Computed values

compound & space group & case & functional & result \\
\hline
α-quartz SiO2 & P3221 & C on O's site next to Zr on Si's site, charge +2, atom: C with 1 O at 1.27 Å, 1 Si at 1.91 Å and 1 Zr at 2.24 Å, part of the defect & r2SCAN & ground-state Bader charge of C -0.05 e \\
pristine Ru(0001) & - & C atom (bonded to F, and to 3 Ru of the surface) of intact adsorbed CF, coverage = 0.99/nm2 & r²SCAN on r²SCAN+rVV10 geometries & ground-state Bader charge of C 0.16 e; atoms-in-molecules (AIM) charge on C with the core vacancy present and its charge counted -0.33 e; ΔN_Bader of the adsorbate (core-hole state minus ground state, overestimates charge transfer) 1.22 \\